DFT results

Within r2SCAN + SOC, Ba2LaS5Sn (space group Cmc2_1, no. 36) (remark: The undoped crystal's own electrons and holes change the coefficient by 10 μV/K or more up to 10²¹ per cm³ at 300 K, up to 10²¹ at 600 K and up to 10²¹ at 900 K, and the second set's often at heavier doping and lower temperature too. Those values, of which some even have their sign reversed, hang on the overlap, and on giving electrons and holes the same relaxation time. r2SCAN can close a real gap. HSE06 gives these bands no gap) is found to have a undoped Seebeck coefficient (c, 300 K) of 14 μV/K, a undoped Seebeck coefficient (c, 600 K) of 27 μV/K and a undoped Seebeck coefficient (c, 900 K) of 35 μV/K.

SrTi(PO4)2 (space group C2/c) was studied in r²SCAN, where its strongest Raman line equals 364 cm-1, its strongest Raman line percent of area equals 20, its strongest Raman line efficiency equals 140 ×10⁻⁹ per cm per sr, its total Raman efficiency equals 710 ×10⁻⁹ per cm per sr and its mean electronic permittivity equals 3.33.

Within HSE06, BiNaO6Sr3 (space group R-3c, no. 167) is found to have an electronic permittivity of 3.52, a refractive index of 1.88, a birefringence of 0.035, a reflectance below the gap of 0.093 and an electronic polarisability of 18.3 Å³ per formula unit.

I3NbO (space group C2, no. 5) (at a temperature of 300 K) was studied in r2SCAN+rVV10, where its lattice thermal conductivity within one 100 nm grain (a) equals 0.36 W/(m K), its lattice thermal conductivity within one 100 nm grain (b) equals 6.5 W/(m K) and its lattice thermal conductivity within one 100 nm grain (c) equals 0.37 W/(m K).

12R-Ba4O12Ru3Zr was studied in r²SCAN (remark: without LO-TO splitting), where its highest zone-center phonon equals 800 cm⁻¹.

As2Fe3Ti2 (space group R3m, no. 160) was studied in r²SCAN (remark: signs depend on the cell's orientation), where its piezoelectric stress coefficient (e15) equals 0.41 C/m², its piezoelectric stress coefficient (e22) equals 0.42 C/m², its piezoelectric stress coefficient (e31) equals -0.06 C/m² and its piezoelectric stress coefficient (e33) equals -0.04 C/m².

Within r2SCAN+rVV10 and r2SCAN, Sr2Se3 (space group C2/c) is found to have a strongest infrared line of 73 cm-1, a strongest infrared line's intensity of 206 km/mol, a total infrared intensity of 933 km/mol and a highest polar longitudinal frequency of 218 cm-1.

Within r2SCAN+rVV10, S3SnV (space group Pnma, no. 62) (at a temperature of 300 K) is found to have a frequency below which heat is carried (50%) of 42 cm-1 and a frequency below which heat is carried (90%) of 130 cm-1.

Within HSE06, Sr 3d5/2 in O6SrV2 (space group Pnma, no. 62) is found to have a binding energy from the valence band top of 128.98 eV.

Hole carriers in Bi2Se3 (space group P2_1/m, no. 11) was studied in r2SCAN + SOC (remark: The undoped crystal's own electrons and holes change the coefficient by 10 μV/K or more up to 10¹⁹ per cm³ at 600 K and up to 10²⁰ at 900 K, and the second set's often at heavier doping and lower temperature too. Those values, of which some even have their sign reversed, hang on the gap, and on giving electrons and holes the same relaxation time. r2SCAN usually makes a gap too narrow. HSE06 gives these bands a gap of 0.62 eV), where its highest power factor over relaxation time (300 K) equals 14 ×10¹⁰ W/(m K² s), its highest power factor over relaxation time (600 K) equals 28 ×10¹⁰ W/(m K² s) and its highest power factor over relaxation time (900 K) equals 40 ×10¹⁰ W/(m K² s).

Within r2SCAN+U, F6FeLiMn (space group P321, no. 150) is found to have a percent change of axes for 1 percent of volume (a) of 0.29 and a percent change of axes for 1 percent of volume (c) of 0.41.

CuO8RhS2 (space group C2/m, no. 12) was studied in r²SCAN (remark: without LO-TO splitting), where its highest zone-center phonon equals 1199 cm⁻¹.

Sn2Te5 (space group C2/m) was studied in r2SCAN + SOC (remark: The undoped crystal's own electrons and holes change the coefficient by 10 μV/K or more up to 10¹⁸ per cm³ at 300 K, up to 10¹⁹ at 600 K and up to 10¹⁹ at 900 K, and the second set's often at heavier doping and lower temperature too. Those values hang on the gap, and on giving electrons and holes the same relaxation time. r2SCAN usually makes a gap too narrow. HSE06 gives these bands a gap of 0.32 eV), where its undoped conductivity over relaxation time (best conducting, 300 K) equals 0.19 ×10¹⁸ per Ω m s, its undoped conductivity over relaxation time (best conducting, 600 K) equals 1.6 ×10¹⁸ per Ω m s, its undoped conductivity over relaxation time (best conducting, 900 K) equals 4.7 ×10¹⁸ per Ω m s, its undoped conductivity over relaxation time (second, 300 K) equals 0.035 ×10¹⁸ per Ω m s, its undoped conductivity over relaxation time (second, 600 K) equals 0.31 ×10¹⁸ per Ω m s and its undoped conductivity over relaxation time (second, 900 K) equals 0.90 ×10¹⁸ per Ω m s.

Within r2SCAN+U, Na2Ni(SeO4)2·2H2O (space group P-1, no. 2) is found to have a calculated band gap of 4.1 eV.

Within r2SCAN+U, Ba2CrO6Sb (space group Fm-3m, no. 225) (at a temperature of 300 K) is found to have a lattice thermal conductivity of 9.7 W/(m K), an isotopically pure lattice thermal conductivity of 9.7 W/(m K), a lattice thermal conductivity in 100 nm grains of 5.8 W/(m K), a lattice thermal diffusivity of 3.8 mm²/s, an isochoric heat capacity of 2.57 MJ/(m³ K) and a heat capacity weighted anharmonic linewidth percent of frequency of 1.6.

Hole carriers in rhombohedral double perovskite Ba2BiO6Ta was studied in HSE06 + SOC, where its highest power factor over relaxation time (300 K) equals 10 ×10¹⁰ W/(m K² s), its highest power factor over relaxation time (600 K) equals 29 ×10¹⁰ W/(m K² s) and its highest power factor over relaxation time (900 K) equals 53 ×10¹⁰ W/(m K² s).